DFT results

Cr3Pd (space group Pm-3n) was studied in r²SCAN, where its N(E) within ~0.4 eV of EF equals 1.302 states/eV per atom, its arithmetic mean of the Voigt and Reuss shear moduli equals 57.22 GPa, its Hill-averaged Young's modulus equals 159.8 GPa, its elastic stiffness coefficient c11 equals 407.0 GPa, its elastic stiffness coefficient c12 equals 181.6 GPa and its elastic stiffness coefficient c44 equals 35.02 GPa. Within HISS+SOC, a neutral carbon vacancy (VC) (next to 1 Mo and 3 Si) in W2MoSiC4 (space group #156) (periodic cell with 32 atoms) is found to have a N(E) within ~0.4 eV of EF of 0.325 states/eV per atom. Within r²SCAN, an iron atom occupying a nickel lattice site (FeNi) in IrRhNi2Al4 (space group #123) (1 out of 8) is found to have a N(E) within ~0.4 eV of EF of 0.365 states/eV per atom, a spin polarisation near the Fermi level of 4.55 %, a net spin magnetic moment per cell of 1.556 Bohr magnetons and a maximum atom-resolved spin moment of 1.411 Bohr magnetons. A neutral Mn-on-Ti antisite in TiMoMn4 (space group F-43m) (24-atom cell) was studied in SOGGA, where its N(E) within ~0.4 eV of EF equals 1.362 states/eV per atom, its spin polarisation near the Fermi level equals -6.52 %, its net spin magnetic moment per cell equals 0.827 Bohr magnetons and its maximum atom-resolved spin moment equals 2.440 Bohr magnetons. Within HSE, Eu3Cu2Zn2P4 (space group #164) is found to have a N(E) within ~0.4 eV of EF of 0.052 states/eV per atom, a spin polarisation near the Fermi level of 88.59 % and a maximum atom-resolved spin moment of 6.952 Bohr magnetons. Within vdW-DF3-opt2, Pt5Te (space group #12) is found to have a N(E) within ~0.4 eV of EF of 0.904 states/eV per atom. Within SCAN, a neutral arsenic vacancy (VAs) (9-fold site) in ScRh6As4 (space group #187) (periodic cell with 33 atoms) (remark: doubtful: the average over energy may be far from the value at the Fermi level itself, and can even change the other way) is found to have a N(E) within ~0.4 eV of EF of 0.491 states/eV per atom. Within MS1, neutral antisite palladium on the antimony sublattice (PdSb) in TiPd5Sb (space group #123) (periodic cell with 28 atoms) is found to have a N(E) within ~0.4 eV of EF of 0.261 states/eV per atom. Within GGA-PBEsol, neutral antisite zinc on the zirconium sublattice (ZnZr) (site 2 of 2) in ScZr4Zn5 (space group #123) (periodic cell with 40 atoms) is found to have a N(E) within ~0.4 eV of EF of 0.720 states/eV per atom. Within optB88-vdW, Hf2Ti2SSe7 (space group P3m1) is found to have a N(E) within ~0.4 eV of EF of 0.279 states/eV per atom. Within r²SCAN, FeGa4Al (space group I4/mcm) is found to have a N(E) within ~0.4 eV of EF of 0.387 states/eV per atom, a spin polarisation near the Fermi level of -33.24 % and a maximum atom-resolved spin moment of 1.706 Bohr magnetons. A germanium atom occupying a tin lattice site (GeSn) (site 1 of 7) in Co2Sn13 (space group #2) (1 out of 26) was studied in r²SCAN, where its N(E) within ~0.4 eV of EF equals 0.384 states/eV per atom. Within GGA-PBEsol, an indium atom occupying a gallium lattice site (InGa) (12-fold site) in Y4PtGa12 (space group #229) (1 out of 24) is found to have a N(E) within ~0.4 eV of EF of 0.247 states/eV per atom. An indium atom occupying an arsenic lattice site (InAs) in tetragonal Cu3AsS4 (1 out of 4) was studied in HSE12, where its N(E) within ~0.4 eV of EF equals 0.287 states/eV per atom. Within r²SCAN, a neutral manganese vacancy (VMn) in MnFe4Co2Ni (space group #139) (periodic cell with 32 atoms) is found to have a N(E) within ~0.4 eV of EF of 0.679 states/eV per atom, a spin polarisation near the Fermi level of -57.11 %, a net spin magnetic moment per cell of 74.59 Bohr magnetons and a maximum atom-resolved spin moment of 3.212 Bohr magnetons. Within r²SCAN, a neutral Sc vacancy (site 1 of 3) in Sc5SbBi4 (space group Immm) (30-atom cell) is found to have a N(E) within ~0.4 eV of EF of 0.292 states/eV per atom. Within LDA, a neutral zirconium vacancy (VZr) (site 2 of 2) in ScHfZr6 (space group #187) (periodic cell with 24 atoms) is found to have a N(E) within ~0.4 eV of EF of 1.166 states/eV per atom. A neutral Pd vacancy (site 1 of 3) in Pd5Cu2Sb (space group Fmmm) (32-atom cell) was studied in HSE, where its N(E) within ~0.4 eV of EF equals 0.306 states/eV per atom. Within r²SCAN, In substituting for Sn in YScPd4Sn2 (space group R-3m) (1 in 8) is found to have a N(E) within ~0.4 eV of EF of 0.467 states/eV per atom. Within r²SCAN, Ta3MoIr8Co4 (space group #8) is found to have a N(E) within ~0.4 eV of EF of 0.580 states/eV per atom and an energy of mixing ΔE_mix (reference states: TaIr2Co and MoIr2Co, both in space group Ama2) of -5.500 meV atom⁻¹. Within r²SCAN, a neutral nitrogen vacancy (VN) in Ca3GeN (space group #221) (periodic cell with 35 atoms) is found to have a N(E) within ~0.4 eV of EF of 0.593 states/eV per atom. Neutral antisite calcium on the lanthanum sublattice (CaLa) (site 1 of 2) in CaLa4Ag5 (space group #123) (periodic cell with 40 atoms) was studied in r²SCAN, where its N(E) within ~0.4 eV of EF equals 0.854 states/eV per atom. Within HISS, a neutral rhodium interstitial (Rh_i) in cubic perovskite ScRh3B (periodic cell with 35 atoms) is found to have a N(E) within ~0.4 eV of EF of 0.372 states/eV per atom. Within r2SCAN+rVV10, MgYZn (space group #189) is found to have a N(E) within ~0.4 eV of EF of 0.664 states/eV per atom.